At the DFT (LDA) level, half-Heusler MgNiBi [F-43m] shows a mean atomic volume of 19.2 Å3/atom.